Calculated properties

compound, space group, functional, result
Au3Rb2FrP2, R-3m, r2SCAN+rVV10, electron mass (in the ab plane) 0.33 m_e; electron mass (along c) 0.37 m_e
ZnBiO3, R3, DFT (r2SCAN), electron mass (in the ab plane) 1.5 m_e; electron mass (along c) 0.97 m_e
Ag3K2RbP2, R-3m, r2SCAN+rVV10, electron mass (in the ab plane) 0.23 m_e; electron mass (along c) 0.95 m_e
CsPu(SO4)2, P-1, DFT (r2SCAN), electron mass (at 10° from the normal to the bc plane) 16 m_e; electron mass (at 3° from b) 28 m_e